SbSe₂ (P1̄, #2) by r²SCAN+D3(BJ) => unit cell dimension a 4.027 Å, lattice parameter b 5.978 Å, c 7.933 Å, density 5.481 g/cm³, mean nearest-neighbour (NN) spacing 2.514 Å, avg. distance from Sb to its 5 NNs 2.820 Å